Computed values

compound	space group	case	theory	result
rhombohedral Y₃Ga₄Se	R3̄m	spin-orbit: if heavy	phonons alone in r2SCAN, at 300 K	r2SCAN electron-phonon resistivity at 300 K, SOC-corrected where applicable 34.03 μΩ-cm; electron MFP at 300 K (r²SCAN, incl. SOC correction if any) 8.0 nm
Ca3Pd3Al	Cmcm	spin-orbit: if heavy	phonons alone in r2SCAN, at 300 K	r2SCAN electron-phonon resistivity at 300 K, SOC-corrected where applicable 22.52 μΩ-cm; electron MFP at 300 K (r²SCAN, incl. SOC correction if any) 9.3 nm
orthorhombic Ca₂Pd₂Zn	Immm	spin-orbit: if heavy	phonons alone in r2SCAN, at 300 K	r2SCAN electron-phonon resistivity at 300 K, SOC-corrected where applicable 9.12 μΩ-cm; electron MFP at 300 K (r²SCAN, incl. SOC correction if any) 16.0 nm
Sc2SbTe	P63/mmc	spin-orbit: if heavy	the Boltzmann equation for a metal (on r2SCAN's electron-phonon coupling, with PBEsol's spin-orbit correction)	r2SCAN electron-phonon resistivity at 300 K, SOC-corrected where applicable 34.36 μΩ-cm; electrical resistivity due to phonon scattering at 300 K along the least resistive direction 27.13 μΩ-cm; ratio of the resistivity along the least conductive direction to that along the most conductive 2.71; electron MFP at 300 K (r²SCAN, incl. SOC correction if any) 6.1 nm; r2SCAN Drude scattering time τ of electrons at 300 K, including any SOC correction 14.1 fs; r2SCAN resistivity of a square wire of width 8 nm at 300 K, including any spin-orbit correction 41.7 μΩ-cm
cubic ScHf₇Os₈	Pm3̄m	spin-orbit: if heavy	the Boltzmann equation for a metal (on r2SCAN's electron-phonon coupling, with PBEsol's spin-orbit correction)	r2SCAN electron-phonon resistivity at 300 K, SOC-corrected where applicable 3.39 μΩ-cm; electrical resistivity due to phonon scattering at 300 K in the direction of highest conductivity (r²SCAN plus any spin-orbit coupling correction) 3.39 μΩ-cm; r2SCAN electrical resistivity anisotropy ratio (max/min, including any SOC correction) 1.00; electron MFP at 300 K (r²SCAN, incl. SOC correction if any) 78.6 nm; Drude scattering time τ at 300 K 81.9 fs; r2SCAN resistivity of a square wire of width 8 nm at 300 K, including any spin-orbit correction 31.0 μΩ-cm
hexagonal Ni₃Ga₂Ge	P6̄m2	spin-orbit: if heavy	phonons alone in r2SCAN, at 300 K	r2SCAN electron-phonon resistivity at 300 K, SOC-corrected where applicable 9.67 μΩ-cm; electron MFP at 300 K (r²SCAN, incl. SOC correction if any) 12.0 nm
MgIr8Al7	Pm-3m	spin-orbit: if heavy	the Boltzmann equation for a metal (on r2SCAN's electron-phonon coupling, with PBEsol's spin-orbit correction)	r2SCAN electron-phonon resistivity at 300 K, SOC-corrected where applicable 1.97 μΩ-cm; electrical resistivity due to phonon scattering at 300 K in the direction of highest conductivity (r²SCAN plus any spin-orbit coupling correction) 1.97 μΩ-cm; r2SCAN electrical resistivity anisotropy ratio (max/min, including any SOC correction) 1.00; electron MFP at 300 K (r²SCAN, incl. SOC correction if any) 153.1 nm; Drude scattering time τ at 300 K 126.2 fs; r2SCAN resistivity of a square wire of width 8 nm at 300 K, including any spin-orbit correction 34.6 μΩ-cm
hexagonal LaZnSi	P6̄m2	spin-orbit: if heavy	phonons alone in r2SCAN, at 300 K	r2SCAN electron-phonon resistivity at 300 K, SOC-corrected where applicable 62.24 μΩ-cm; electron MFP at 300 K 3.4 nm
cubic Sc₂RuSi	Fm3̄m	spin-orbit: if heavy	phonons alone in r2SCAN, at 300 K	r2SCAN electron-phonon resistivity at 300 K, SOC-corrected where applicable 32.50 μΩ-cm; electron MFP at 300 K (r²SCAN, incl. SOC correction if any) 5.0 nm
cubic NiCuGaAl	F4̄3m	spin-orbit: if heavy	phonons alone in r2SCAN, at 300 K	r2SCAN electron-phonon resistivity at 300 K, SOC-corrected where applicable 6.82 μΩ-cm; electron MFP at 300 K (r²SCAN, incl. SOC correction if any) 16.8 nm
hexagonal ScTi₂B₆	P6/mmm	spin-orbit: if heavy	phonons alone in r2SCAN, at 300 K	r2SCAN electron-phonon resistivity at 300 K, SOC-corrected where applicable 10.42 μΩ-cm; electron MFP at 300 K (r²SCAN, incl. SOC correction if any) 17.2 nm
trigonal Pd₅CuZn₃	P3̄1m	spin-orbit: if heavy	phonons alone in r2SCAN, at 300 K	r2SCAN electron-phonon resistivity at 300 K, SOC-corrected where applicable 6.29 μΩ-cm; electron MFP at 300 K (r²SCAN, incl. SOC correction if any) 31.9 nm